Calculated properties

Formula & Symmetry & Theory & Remark & Result \\
\hline
AsBiO$_{4}$ & I4$_{1}$/amd & G0W0 with the Bethe-Salpeter equation (from r2SCAN) & - & calculated optical band gap (G0W0-BSE) 5.11 eV; lowest direct exciton energy (G0W0+BSE) 5.18 eV; calculated E$_{b}$ of the optical-gap exciton 0.47 eV \\
PbInF7 & P21 & G0W0 with the Bethe-Salpeter equation (from r2SCAN) & - & calculated optical band gap (G0W0-BSE) 4.63 eV; lowest direct exciton energy (G0W0+BSE) 4.64 eV; calculated E$_{b}$ of the optical-gap exciton 0.97 eV \\
BeLi$_{2}$O$_{4}$Si & Pc & G0W0 with the Bethe-Salpeter equation (from r2SCAN) & estimated for the indirect exciton, with the direct one at 8.99 eV & calculated optical band gap (G0W0-BSE) 8.70 eV \\
Ga$_{2}$O$_{4}$Zn spinel & - & G0W0 with the Bethe-Salpeter equation (from r2SCAN) & estimated for the indirect exciton, with the direct one at 5.00 eV & calculated optical band gap (G0W0-BSE) 4.75 eV \\
Cs$_{3}$F$_{2}$O$_{6}$TlV$_{2}$ & P$\bar{3}$m1 & G0W0 with the Bethe-Salpeter equation (from r2SCAN) & - & calculated optical band gap (G0W0-BSE) 3.74 eV; lowest direct exciton energy (G0W0+BSE) 3.77 eV; calculated E$_{b}$ of the optical-gap exciton 2.43 eV \\